DFT results

MnAu<sub>3</sub>, (0001) surface slab, about 9 Å thick, with Cu for the outermost Au by HSE06 hybrid DFT -> maximum local spin moment 4.607 Bohr magnetons
Sr8AsP5 (space group I-4), neutral H interstitial, 28-atom cell by r2SCAN meta-GGA -> displacement d<sub>max</sub> of the most displaced host atom 0.124 Å
GaAl<sub>3</sub>N<sub>3</sub>As (11-20) (space group No. 156), 8.2 Å film by rev-vdW-DF2 -> electron affinity 4.16 eV
Pd2Te (space group I4/mmm), (001) surface, 8.2 Å film by vdW-DF3-opt2 -> work function Φ 4.71 eV